B-Ta2O5, arsenic atom occupying a tantalum lattice site by r2SCAN meta-GGA (remark: this charge state isn't settled) -> nearest-neighbour As–O distance, charge state +2 1.73 Å, magnitude of the As displacement from its lattice site for defect charge +2 0.18 Å